Computed values

When a C atom (in C4F5; bonded to 2 C and F; C-C 1.33 to 1.40 Å, C-F 1.44 Å) of reacted hexafluorobutadiene (split into C4F5 (on Mg and O) and F (on Mg)) on clean MgO(100) (coverage 0.71 per nm²) is calculated with r²SCAN on r²SCAN+rVV10 geometries (remark: other products may be lower), the ground-state Bader charge of C is 0.65 e, the final-state Bader charge of C, including the core-hole charge is -0.71 e and the adsorbate Bader electron gain in the core-hole state (overstates charge transfer) is 0.21.
When Sn migration by the interstitial mechanism in rutile GeO2 in P42/mnm (path: the lowest for long-range travel along one line, charge +4) is calculated with DFT-HSE06 (remark: not checked against measurements), the lowest eigenvalue of the saddle-point elastic dipole tensor relative to the orientation-averaged ground state (positive for lattice expansion) is -13.1 eV, the middle eigenvalue of ΔP = P$_{saddle}$ − ⟨P$_{ground}$ state⟩, with ⟨ ⟩ the average over orientations (positive for lattice expansion) is -5.1 eV and the ΔP$_{max}$, largest principal elastic dipole of the transition state after subtracting the orientation-averaged ground-state dipole (positive for dilatation of the crystal) is 15.1 eV.
We ran DFT-r2SCAN on In diffusion by exchange with a vacancy in AlMo$_3$ in Pm-3n, No. 223 (on Mo's site, paired with a vacancy of Mo) (remark: not checked against measurements; an upper bound; activation energies built on it missed their lab check) and found that its activation energy for migration in the [010] direction is 4.12 eV, its upper limit on the migration energy for diffusion in all three dimensions is 4.42 eV and its highest transition-state energy among the impurity hops, referenced to the ground-state impurity–vacancy complex is 2.70 eV.
We ran DFT-PBEsol on B1 MgO in which 1 Mg atoms are replaced by Sc and 1 O atoms by N, in 16 formula units (lowest arrangement found, stress-free, space group I4mm, pseudocubic axes a ≤ b ≤ c) (remark: not checked against measurements) and found that its unit cell parameter a is 4.238 angstrom, its unit cell parameter b is 4.238 angstrom, its cell parameter along the c axis is 4.241 angstrom and its unit-cell volume per formula unit (V/Z) is 19.04 Å³.